Simulation summary

DD-RSH-CAM run on ZrO2 (Pca21), Ir on Zr's site finished: photoluminescence linewidth at 300 K for recombination of a conduction-band electron with the defect in charge state 0 = 0.68 eV
HSE06 run on BN (F4̄3m), Ti_B defect (remark: this method missed its lab check on levels) finished: 300 K emission peak width (FWHM) for capture of a VBM hole by the 0 charge state = 0.61 eV
HSE06 run on alpha-quartz SiO₂, Zn_Si defect finished: photoluminescence linewidth at 300 K for recombination of a conduction-band electron with the defect in charge state -1 = 0.74 eV
DD-RSH-CAM run on 4H-SiC, Sr_Si defect, on the 2a site with 4 C neighbours at a mean 1.88 Å finished: 300 K emission peak width (FWHM) for capture of a VBM hole by the -2 charge state = 0.43 eV